Computed values

Pt2Ta5V (space group P-4m2), Pd substituting for Pt, substitution level 1/8
functional: DFT-PBEsol
substitution energy E_sub: 1.04 eV

BaAl2Te4 (space group P4/nbm), (100) surface, 16.9 Å film
functional: HISS
calculated direct band gap: 2.855 eV

Mg2N3Ta, (100) slab, ~10 Å thick ({11-20} of the parent hexagonal lattice)
functional: DFT (LDA)
calculated direct band gap: 2.929 eV

VRuGa (space group I4mm)
functional: PET-OMat-S (machine-learned potential)
E_form: -0.33 eV/atom